First-principles data

Calculations on tantalum niobium molybdenum sulfide (TaNb<sub>2</sub>MoS<sub>8</sub>) (Pmm2) (at 1.5 GPa) with MS1 yield a calculated band gap of 0.0 eV.
Calculations on silver bismuth thallium selenide (Ag<sub>2</sub>BiTlSe<sub>4</sub>) (C2/m) with r2SCAN yield a density of 8.169 g/cm³, an average nearest-neighbour interatomic distance of 2.839 angstrom, a cell parameter a of 13.38 angstrom, a cell length b of 4.098 angstrom, a c-axis length of 7.117 angstrom and a β angle of the conventional unit cell of 100.1 degrees.
Calculations on neptunium rhodium germanide (NpRh<sub>2</sub>Ge<sub>2</sub>) (I4/mmm) with LDA yield an electronic density of states near the Fermi level (within about 0.2 eV) of 2.136 states/eV per atom, a spin polarization near the Fermi level of 77.23 % and a max. atomic spin moment m<sub>s</sub> of 3.532 Bohr magnetons.
Calculations on AgHgInTe3 (Cm) (Cm order with 57% unlike pairs) with r2SCAN yield a calculated band gap of 0.0 eV.